First-principles data

Compound; Space group; Method; Result
GaIn2Y8; C2/m; r²SCAN; "per-atom electron population of the occupied Ga(4s) states 1.2; centre of gravity of the occupied Ga 4s states with respect to the Fermi energy -6.38 eV; per-atom electron population of the occupied Ga(4p) states 2.6; centre of gravity of the occupied Ga 4p states with respect to the Fermi energy -1.76 eV"
Pd6Sb2Se; P-62m; r²SCAN; "per-atom electron population of the occupied Se(4p) states 4.3; centre of gravity of the occupied Se 4p states with respect to the Fermi energy -5.02 eV"